Computed values

According to hybrid DFT (HSE06), V$_{2}$Co$_{2}$SiGe [No. 115] has an E$_{mix}$ (ref. VCoGe and VCoSi, both F$\bar{4}$3m) of 1.374 meV/atom.